When FeMnO<sub>3</sub> (Ibca) is calculated with hybrid DFT (HSE06), the calculated min. direct gap is 2.61 eV.